First-principles data

| Compound | Symmetry | Functional | Remark | E_mix (ref. Mg2CdZnS2O2 and Mg2CdZnTe2O2, both Pm) [meV/atom] |
|---|---|---|---|---|
| Mg2CdZnTeSO2 | Pm, #6 | DFT-r2SCAN | doubtful: the cell and its end members may not have kept one structure | 57.18 |